DFT results

DFT (r2SCAN) predicts that cubic ordered Mg0.5Zn0.5Al2S4 (space group F-43m) has a volumetric mass density of 2.93 g/cm^3, an energy above the lowest-energy combination of other phases of 11 meV/atom and a cohesive energy E_c of 4.23 eV atom⁻¹.
DFT (r2SCAN) gives monoclinic MoVKO6 (space group Cc) a volume per atom of 14.8 Å³/atom.
hybrid DFT (HSE06) predicts that cubic Sn12PtCs2 (space group Fm-3) has a calculated band gap of 1.19 eV.
DFT (r2SCAN) gives cubic SnNiMn(1 1 0) surface (space group F-43m) a surface energy σ of 1.31 J m-2.
r2SCAN+rVV10 gives monoclinic Sn3In8Zn3N14 (space group P2_1) an energy above the lowest-energy combination of other phases of 7 meV/atom.
DFT (r2SCAN) gives Hf2MnCo5B2 (space group P4/mbm) a volumetric mass density of 10.69 g/cm^3, an energy above the lowest-energy combination of other phases of -2 meV/atom, a cohesive energy E_c of 5.68 eV atom⁻¹ and a density of states at the Fermi level of 0.27 per eV per atom.
DFT (r2SCAN) gives Zn4PdO5 (space group P2/m) a r2SCAN electronic dielectric constant of 5.66.
DFT (r2SCAN) predicts that monoclinic Nb2TaCs3O6F6 (space group Pc) has a static k value of 21.7.
G0W0 with spin-orbit coupling gives monoclinic SnHf4Pt5S20 (space group C2/m) a calculated band gap of 1.89 eV.
AMSET without the carriers' screening of phonons (r2SCAN's bands fitted to HSE06's, with spin-orbit coupling) predicts that monoclinic MgAg2GeTe4 (space group Pc) has an electron mobility at n = 10¹⁹ cm⁻³ and 900 K (AMSET) of 15 cm²/Vs.
DFT (r2SCAN) predicts that cubic Ga12CuY4 (space group Im-3m) has a volume per atom of 18.5 Å³/atom.
DFT (r2SCAN) gives tetragonal CuGeSiBAs4 (space group I-4) an E_f of -0.03 eV atom⁻¹.